Calculated properties

D019 Al3Ti; r2SCAN; Al–Al nearest-neighbor distance: 2.75 angstrom; shortest Ti–Al bond length: 2.77 angstrom
AlCa2Ge [Amm2, orthorhombic]; r2SCAN; plasma frequency: 2.57 eV; rms band velocity at the Fermi level: 4.85 ×10⁵ m/s; λ × ρ0: 38.0 ×10⁻¹⁶ Ω m²; lowest free-carrier plasma energy: 1.35 eV; maximum plasma frequency: 3.89 eV; ρλ along the most favorable axis: 17.3 ×10⁻¹⁶ Ω m²
CaCuCmO3Cl [P4/nmm, tetragonal]; r2SCAN+U; energy above hull (E_hull): 10 meV/atom; ρ: 6.99 g/cm3; net magnetic moment: 0.00 μB per formula unit; SOC-corrected formation energy: -2.578 eV/atom
AsF4Tl [C2, monoclinic]; r2SCAN + SOC; spin splitting of the valence band: 1 meV; CB spin splitting: 13 meV; spin-splitting coefficient αCB: 0.20 eV Å
Al3Si2O7(OH)3 [P-1]; r2SCAN; incompressibility: 138 GPa
AlGa2La3 [P4/mmm, tetragonal]; r2SCAN; average Bader volume of La: 25.0 Å3; average Bader volume of Ga: 29.0 Å3; average Bader volume of Al: 29.9 Å3
F6Rb2Th [P-62m, hexagonal]; r2SCAN shifted to the HSE06 gap; ordinary refractive index at 589 nm: 1.51; c-axis refractive index at 589 nm: 1.52
Ta2Fe5AlB2 [P4/mbm]; r2SCAN; net magnetic moment μ: 0.0 μB per atom